Computed values

Compound & Space group & System & Theory & Remark & Result \\
\hline
homogeneous gas reaction in which Nb(CH$_3$)$_3$Cl$_2$ and Si$_2$H$_6$ swap ligands to yield NbH(CH$_3$)$_3$Cl and SiH$_3$SiH$_2$Cl & - & - & ωB97X-D3(BJ) & - & entropy of the singlet transition state relative to the separated reactants at 298 K and 1 bar -171.7 J/(mol K); zero-point energy correction to the activation enthalpy from separated reactants (singlet pathway) 9.2 kJ mol⁻¹ \\
monoclinic ZrO$_2$ & P2$_1$/c & Cu incorporated on the Zr sublattice (CuZr), charge +2, spin 3/2, about C1 symmetry, nucleus: O with 3 Zr at 2.09 to 2.16 Å, 3.93 Å from the atom with the most spin & DFT-HSE06 & a lower, rearranged state exists; the ground state is unsure & smallest-magnitude principal value of the ¹⁷O hyperfine tensor 0.45 MHz; ¹⁷O principal hyperfine coupling constant (middle by magnitude) 1.00 MHz; ¹⁷O A-tensor eigenvalue of largest magnitude -9.57 MHz; core spin-polarisation contribution to A$_{iso}$(¹⁷O) 3.00 MHz \\
bare Mo(110) versus amorphous SiO2 with 4.1 OH per nm² & - & initial uptake of diethylzinc after the inhibitor (dimethylamino)trimethylsilane (100 Pa; a full layer wherever it stays), precursor at 10 Pa & transition-state theory on rev-vdW-DF2//r2SCAN+rVV10 (no better than guessing on published processes) & this method missed its lab check on sticking probabilities; first steps on ideal surfaces, not a film's selectivity; one patch of a glass that a learned potential made; the slab has a lower form; this approach missed its lab check on selectivity; uptake on Mo(110) may be too high; uptake on SiO2 may be too high & log10 of the Mo(110)/SiO$_2$ uptake rate ratio at 150 °C 14.4; log10 of the Mo(110)/SiO$_2$ uptake rate ratio at 250 °C 12.6 \\
an isolated pair of neutral V and Kr atoms & - & lowest electronic state found, relative to the separate atoms & scalar-relativistic ωB97M-V & not checked against measurements & interaction potential at an internuclear distance of 0.25 Å 8776.5 eV; interaction potential at an internuclear distance of 0.3 Å 5756.1 eV; interaction potential at an internuclear distance of 0.35 Å 3993.5 eV; interaction potential at an internuclear distance of 0.4 Å 2726.6 eV; interaction potential at an internuclear distance of 0.45 Å 1917.6 eV; interaction potential at an internuclear distance of 0.5 Å 1394.9 eV \\
gaseous SiCl2(OEt)⁺ & - & singlet, cation of: dichloro(ethoxo)silicon & ωB97X-D3(BJ) & - & ZPE 2.069 eV \\
TiN(100) (bare) versus OH-terminated a-SiO$_2$ at 4.1 per nm² & - & initial uptake of trimethylaluminium with no inhibitor, precursor partial pressure 10 Pa & transition-state theory on r2SCAN+rVV10 (no better than guessing on published processes) & this method missed its lab check on sticking probabilities; first steps on ideal surfaces, not a film's selectivity; one patch of a glass that a learned potential made; the limits are for a further step that takes 1 s or no time; the slab has a lower form; this approach missed its lab check on selectivity; uptake on TiN(100) may be too high & lower bound on log₁₀(r_TiN(100)/r_SiO$_2$) at 350 °C -4.1; upper bound of the log10 uptake-rate ratio of TiN(100) to SiO$_2$ at 350 °C 0.0 \\
slab model of the monoclinic HfO$_2$ (010) surface (P21/c, free-standing, 6 cation layers) & - & 2 Cl in place of one O, substitution density 1 per 26 Å² on each surface & HSE06 on r2SCAN+rVV10 geometries & not checked against measurements; the k-mesh can miss a band edge & two-surface average ionization energy (IE) 8.93 eV; EA (average of both surfaces) 3.56 eV; theoretical band gap (counting any surface states) 5.37 eV \\
θ-Al$_2$O$_3$ & C2/m & vacancy-assisted diffusion of substitutional F on O sites, path: the lowest for long-range travel along one line, charge +1 & DFT-r2SCAN & a doubtful electronic state; not checked against measurements & activation barrier for hopping 3.47 eV; migration volume ΔV$_m$ = ∂E$_m$/∂P 3.1 Å³; ∂E$_m$/∂ε$_{biax}$ in the (001) plane, tensile strain positive -93 meV/%; slope of the hopping barrier versus tensile strain for uniaxial loading along [100] 26 meV/% \\